[PBEsol] Ni3La2Si2 (space group C2/m): K_0 = 106 GPa
[HSE06] Sn3Ir4La2Ge (space group P-4m2), neutral Ge-on-Sn antisite (4-fold site), 30 atoms per supercell: density of states N(E) averaged over approximately E_F ± 0.4 eV = 0.439 states/eV per atom